crystal & symmetry & functional & crystal density [g/cm³] & energy above the convex hull of competing phases [meV per atom] & total DOS at the Fermi energy [per eV per atom] \\
\hline
GeSb4Se4 & P-3m1 & r2SCAN+D4 & 5.87 & 39 & 0.01 \\